Calculated properties

PBE run on rhombohedral KNbO3 in R3m, started as R3c finished: total-energy difference E − E_R3m = -0.08 meV/atom
PBEsol run on 4H-zinc sulfide in P6_3mc, No. 186, P63mc symmetry prior to optimization finished: total-energy difference E − E_R3m = 0.28 meV/atom
non-SCC DFTB (tight binding) run on 6H-silicon carbide, P63mc symmetry prior to optimization finished: total-energy difference E − E_R3m = -1.79 meV/atom
MACE-MPA-0 (machine-learned potential) run on tetragonal barium titanate in P4mm, No. 99 finished: total-energy difference E − E_R3m = 3.65 meV/atom
PBEsol run on CdZnS2 in P3m1, No. 156 finished: total-energy difference E − E_R3m = 0.95 meV/atom
PBEsol run on bismuth antimonide (BiSb) in F-43m, No. 216 (remark: doubtful: it includes the strain energy of another functional's geometry) finished: total-energy difference E − E_R3m = 326.2 meV/atom
PBE+U run on cubic perovskite lead titanate finished: total-energy difference E − E_R3m = 4.60 meV/atom
PBE run on CdZnO2 in P3m1, No. 156 finished: total-energy difference E − E_R3m = -6.19 meV/atom, G_H = 15.79 GPa, Young's modulus (Voigt–Reuss–Hill average) = 45.24 GPa, ν (Hill average) = 0.432, v_L (polycrystal) = 4.664 km/s, speed of sound (shear waves, polycrystal) = 1.613 km/s